| Crystal | Space group | Case | Method | Remark | Result |
|---|---|---|---|---|---|
| α-cristobalite SiO2(101) with 4.9 single silanols per nm² | - | N atom (in H2MgN; bonded to 2 H and Mg) of the adsorbed product of the step O-Mg(C5H5)* + NH3 → O-Mg(NH2)* + CpH (earlier: MgCp2 binds at O-H and loses Cp as CpH), coverage 0.61 per nm² | HSE06 ΔSCF on r2SCAN+rVV10 geometries | not checked against measurements; the product may have lower forms | XPS chemical shift of N 1s vs. N bonded to 3 H in NH₃(g) -3.15 eV |
| clean Ru(0001) surface | - | N atom (in C8H24N4Ta; bonded to 2 C and Ta, and to Ru of the surface; N-C 1.46 Å, N-Ta 2.32 Å, N-surface Ru 2.15 Å) of reacted Ta(NMe2)5 (split into C8H24N4Ta (on Ru) and C2H6N (on Ru)), surface concentration Γ = 0.99 nm⁻² | PBEsol ΔSCF on r2SCAN+rVV10 geometries | not checked against measurements; other products may be lower | shift in nitrogen 1s binding energy from the mean value for inequivalent nitrogen atoms bonded to 2 C and Ta in gaseous pentakis(dimethylamino)tantalum, after addition of the adsorbate-free surface's work function 0.83 eV |
| β-Si₃N₄(0001) surface with 6.0 NH₂ and 6.0 NH groups per nm² | - | N atom (in C4H14N3Ti; bonded to 2 H and Ti; donating an H bond to N) of the adsorbed product of the step N-Ti(NMe2)3* + NH3 → N-Ti(NH2)(NMe2)2* + HNMe2 (earlier: Ti(NMe2)4 binds at N-H and loses NMe2 as HNMe2), surface concentration Γ = 0.67 nm⁻² | r2SCAN ΔSCF on r2SCAN+rVV10 geometries | not checked against measurements; the product may have lower forms | XPS chemical shift of N 1s vs. N bonded to 3 H in NH₃(g) -3.90 eV; initial-state N 1s chemical shift referenced to N bonded to 3 H atoms in the free NH₃ molecule -0.97 eV; final-state term of ΔBE(N 1s) vs. gas-phase NH₃ (reference N bonded to 3 H) -2.93 eV |
| monoclinic hafnium dioxide | #14 | pair made of a N interstitial defect and a N interstitial defect, charge +2, on the O site with 3 Hf at 2.04 to 2.14 Å, atom: N with 1 N at 1.22 Å, 1 O at 1.36 Å and 3 Hf at 2.30 to 2.95 Å, part of the defect | PBEsol ΔSCF on r2SCAN geometries | such values missed their lab check | ΔEB(N 1s) relative to N_O (q = -1) 7.18 eV |
| GaN(101̄0) (clean surface) | - | N atom (in C6H18HfN3; bonded to 2 C and Hf) of the adsorbed product of the step Hf(NMe2)4 → Hf(NMe2)3* + NMe2*, surface concentration Γ = 1.01 nm⁻² | r2SCAN ΔSCF on r2SCAN+rVV10 geometries | not checked against measurements; the product may have lower forms | shift of the nitrogen 1s binding energy from that of nitrogen bonded to 2 C and one Hf in tetrakis(dimethylamino)hafnium vapour 0.35 eV; ΔBE_initial(N 1s) relative to N bound to 2 C and Hf in gas-phase TDMAHf 1.59 eV; part of the N 1s core-level shift arising from screening of the core hole, referenced to N bonded to 2 C and Hf in tetrakis(dimethylamino)hafnium vapor -1.24 eV |
| aluminium nitride (AlN) | - | Al-site Ta, charge +2, atom: N with 1 Ta at 1.94 Å and 3 Al at 1.94 to 1.96 Å, 1.9 Å from the defect | PBEsol ΔSCF on r2SCAN geometries | such values missed their lab check | binding-energy shift of the N 1s photoemission peak from its position in the defect-free material 1.68 eV |
| H/Si(111) (1 ML, one H on each top Si) | - | N atom (in F2N; bonded to 2 F, and to Si of the surface) of reacted NF3 (split into F2N (on Si) and F (on Si)), surface concentration Γ = 0.87 nm⁻² | HSE06 ΔSCF on r2SCAN+rVV10 geometries | not checked against measurements; other products may be lower; less sure, as electrons probably drifted into a level that the hole pulls down | XPS chemical shift of N 1s vs. N bonded to 3 F in NF₃(g) -7.72 eV |